DFT results

[DD-PBE0 on HSE06 geometries] wurtzite AlN [P63mc], W on Al's site, charge +2, spin 1/2, about Cs symmetry, nucleus: Al with 4 N at 1.87 to 1.96 Å, 3.23 Å from the atom with the most spin (remark: the isotropic part lacks core polarization): ²⁷Al Fermi contact coupling A_iso = 25.9 MHz, ²⁷Al dipolar hyperfine coupling b (A∥ = a_iso + 2b) = 2.89 MHz
[HSE06] alpha-Al2O3 [R-3c], C on O's site next to C on O's site, charge +1, spin 1/2, about C1 symmetry, nucleus: Al with 5 O at 1.86 to 1.97 Å and 1 C at 2.04 Å, 2.78 Å from the atom with the most spin (remark: the isotropic part lacks core polarization): ²⁷Al Fermi contact coupling A_iso = 111 MHz, ²⁷Al dipolar hyperfine coupling b (A∥ = a_iso + 2b) = 7.67 MHz